First-principles data

## monoclinic ZrO2 (P21/c), C on O's site next to Mg on Zr's site, charge -1, spin 1/2, on the O site with 3 Zr at a mean 2.09 Å, about C1 symmetry, nucleus: O with 4 Zr at 2.05 to 2.28 Å, 2.59 Å from the atom with the most spin
r2SCAN on HSE06 geometries results
remark: this charge is never the stable one
quadrupole coupling eQVzz/h of ¹⁷O: -1.07 MHz
net spin on the atom (in its Voronoi cell): 0.021 electrons